Simulation summary

ordered Ga0.2Al0.8Sb(0 1 0) surface (Imm2), terminated by AlSb over AlSb, AlSb and AlSb, from the bulk band edges
functional: HSE06
ionization potential: 5.11 eV

InOF (Fddd), (111) surface, ending in half a plane of F over In, from the bulk band edges
functional: HSE06
ionization potential: 9.30 eV

IGZO (P2/m), F_{i}-H_{i} pair, ordered alloy phase
functional: HSE06
remark: F_i–H_i(+2) is lower with its parts further apart; the host may rearrange around F_i–H_i(+2); F_i can rearrange into a lower defect
binding energy (positive if they attract) (Fermi level at the valence band's top): 0.00 eV

Cu1 F4 Na2(1 0 -2) surface (P21/c), terminated by Na over F
functional: r²SCAN
tensile surface stress averaged over directions: 0.4 N/m

monoclinic zirconium dioxide (P21/c), Sr_{Zr}-Y_{Zr} pair
functional: HSE06
remark: shallow levels aren't counted
lowest stable charge: -3 e

Al3 N4 Y1(0 1 0) surface (Cm), terminated by Al3 N4 Y1 over Al3 N4 Y1, from the bulk band edges
functional: HSE06
electron affinity: 0.79 eV

ordered Mg0.5Zn0.5Se (Pmn21), V_{Mg} center
functional: r²SCAN+rVV10 with HSE06 band edges
zero phonon line (electron capture at charge -1): 1.45 eV
relaxation energy (electron capture at charge -1): 0.45 eV
mean phonon energy (electron capture at charge -1): 27 meV
lower bound on the Huang Rhys factor (electron capture at charge -1): 16.6
classical barrier to nonradiative capture (electron capture at charge -1): 0.56 eV
emission peak if radiative (electron capture at charge -1): 1.00 eV

ordered Cd0.75Zn0.25O (Pmn21), H_{i} center
functional: r²SCAN with HSE06 band edges
transition level above valence band (+1/0): 1.29 eV
transition level below conduction band (+1/0): 0.01 eV